Simulation summary

Within HSE06, rutile titanium dioxide is found to have a heat of formation of -3.18 eV atom⁻¹. In experiments on TiO2 (P42/mnm), the formation enthalpy is -945 kJ/mol, or -3.26 eV/atom (rutile, 298 K).

Within r2SCAN, Ba3In (space group #176) is found to have a heat of formation of -0.36 eV atom⁻¹.

EuKNaNbO5 (space group #129) was studied in HSE06, where its computed E_gap equals 3.50 eV.

Sb2Te3 (space group R-3m) (gap: HSE06, wavelength: 193, period: 100, width: 30, height: 150) was studied in Meep, on r2SCAN, where its ER of the wire-grid polarizer (WGP) at 193 nm equals 18.3 dB and its wire-grid polarizer transmittance at 193 nm equals 27 %.